DFT results

r2SCAN+U gives Ni6O7 (P-1) an electron effective mass of 2.40 electron masses.